clean Cu(111) vs. amorphous HfO2 with 6.7 OH/nm², initial uptake of bis(cyclopentadienyl)dimethylhafnium after the inhibitor trimethoxy(propyl)silane (100 Pa; a layer with a one-molecule gap in each cell wherever it stays), at 10 Pa precursor; transition-state theory on r2SCAN+rVV10 (no better than guessing on published processes) (remark: this method missed its lab check on sticking probabilities; first steps on ideal surfaces, not a film's selectivity; one patch of a glass that a learned potential made; the limits are for a further step that takes 1 s or no time; this approach missed its lab check on selectivity); lower limit of log10 of the uptake rate on Cu(111) over that on HfO2 (150 °C) 4.2; upper limit of log10 of the uptake rate on Cu(111) over that on HfO2 (150 °C) 8.9